Calculated properties

## vacant O site near the boundary between non-crystalline ZrO2 and non-crystalline Al2O3, 3.2 Å into the amorphous ZrO2 from interface 1, at a site bonded to 3 Zr
HISS results
remark: one site in one model; a metastable level in HSE06; the glass itself may hold the carrier; a lower structure may be missing; the same calculation in HSE06 missed its lab check
thermodynamic transition level ε(+2/+1) relative to the valence band maximum of amorphous ZrO2: 5.08 eV